Simulation summary

Compound & Case & Method & Remark & Result \\
\hline
unsupported 6-cation-layer slab model of the (111) surface of cubic fluorite CeO₂ (Fm-3m) & bare 1×2 supercell of 102 Å² with 1 Zr substituting for Ce, dopants in cation layer 2 from the surface & one-shot HSE06 on r²SCAN+rVV10 orbitals and geometries & not checked against measurements; one-shot gaps come out too wide in this compound; the k-mesh can miss a band edge & electron affinity (face near the dopants) 2.75 eV; electron affinity (far face) 2.76 eV; theoretical band gap (counting any surface states) 4.4 eV \\
a free-standing (101) film of 8 cation layers cut from polar orthorhombic (Pca21) ZrO2 & polar axis c, at +1.5% biaxial strain, bare & one-shot HSE06 on r²SCAN+rVV10 orbitals and geometries & not checked against measurements; it may have no barrier to the lower form; only metastable; the k-mesh can miss a band edge & electron affinity (polarization's positive face) 1.94 eV; electron affinity (polarization's negative face) 3.12 eV; theoretical band gap (counting any surface states) 4.1 eV \\
a free-standing (100) film of 6 cation layers cut from cubic (fluorite, Fm-3m) CeO2 & with 1 × (O replaced by 2 F) on each face per 29 Å² cell & r²SCAN+rVV10 & not checked against measurements; the k-mesh can miss a band edge & electron affinity (from the bulk band edge, mean of both faces) 5.80 eV \\
unsupported ultrathin film of rutile-phase TiO₂ (P42/mnm) consisting of 6 cation planes parallel to (100) & (2×2) surface cell of 54 Å², 5 HF adsorbed per side & one-shot HSE06 on r²SCAN+rVV10 orbitals and geometries & not checked against measurements; some molecules are loosely bound and turn easily; sensitive to the arrangement of H; one-shot gaps come out too wide in this compound; the k-mesh can miss a band edge & electron affinity (mean of both faces) 3.95 eV; theoretical band gap (counting any surface states) 4.1 eV \\
freestanding (100)-oriented antipolar Pbca Hf₀.₅Zr₀.₅O₂ thin film with a thickness of 6 cation layers & indexing cell: 10.0 × 5.2 × 5.1 Å, cation order: alternating Hf/Zr planes, HF coverage: 1 per 27 Å² cell on each face & HSE06 on r²SCAN+rVV10 geometries & not checked against measurements; sensitive to the arrangement of H; the k-mesh can miss a band edge & electron affinity (from the bulk band edge, mean of both faces) 3.44 eV \\
unsupported 6-cation-layer slab model of the (111) surface of cubic fluorite CeO₂ (Fm-3m) & p(1×2), clean surfaces, 2 substitutional Gd at Ce sites with 1 O vacancy per 102 Å² cell, dopants in the middle of the film & one-shot HSE06 on r²SCAN+rVV10 orbitals and geometries & not checked against measurements; one-shot gaps come out too wide in this compound; the k-mesh can miss a band edge; 4f levels left out & electron affinity (face with the higher vacuum level) 2.81 eV; electron affinity (face with the lower vacuum level) 2.70 eV; theoretical band gap (counting any surface states) 4.4 eV \\
unsupported ultrathin film of rutile-phase GeO₂ (P42/mnm) consisting of 4 cation planes parallel to (110) & (2×1) surface cell of 36 Å², 2 NH₃ adsorbed per side & one-shot HSE06 on r²SCAN+rVV10 orbitals and geometries & not checked against measurements; sensitive to the arrangement of H; the k-mesh can miss a band edge & electron affinity (from the bulk band edge, mean of both faces) 3.09 eV \\